First-principles data

Calculations on an O atom (bonded to 1 In, 1 Ga and 2 Zn; 2.56 Å from the defect) at an O vacancy holding one H (charge -1; as H on metal; the missing O was bonded to 1 In, 1 Ga and 1 Zn; nearest metals In at 1.7 Å, Ga at 1.8 Å, Zn at 2.1 Å, Zn at 2.8 Å and Ga at 3.1 Å) in non-crystalline InGaZnO4 formed by cooling at 3 kelvin per picosecond with DFT (r2SCAN) (remark: such values missed their lab check; a learned potential made the glass; metals trap two of the electrons, and in HSE06 such forms are almost never as stable as charge +1) yield a quadrupole coupling C_Q of ¹⁷O of -3.23 MHz and a field-gradient asymmetry η of 0.83.
Calculations on an O atom (bonded to 4 In; 3.99 Å from the defect) at interstitial H (charge +1; as a hydroxyl; nearest metals Ga at 2.4 Å, In at 2.6 Å, In at 2.6 Å, Zn at 2.7 Å and In at 2.8 Å) in amorphous In-Ga-Zn oxide (In:Ga:Zn = 3:1:2) with HSE06 on r2SCAN geometries (remark: such values missed their lab check; a learned potential made the glass) yield a quadrupole coupling C_Q of ¹⁷O of 3.56 MHz.
Calculations on an O atom (bonded to 2 In and 2 Zn; 2.56 Å from the defect) at an O vacancy holding two H (charge +2; as one H on metal and a hydroxyl; the missing O was bonded to 1 In, 1 Ga and 2 Zn; nearest metals In at 1.8 Å, Zn at 2.0 Å, Zn at 2.2 Å, Ga at 2.4 Å and Zn at 3.6 Å) in amorphous 2:1:1 indium-gallium-zinc oxide with HSE06 on r2SCAN geometries (remark: such values missed their lab check; a learned potential made the glass) yield a quadrupole coupling C_Q of ¹⁷O of 3.33 MHz.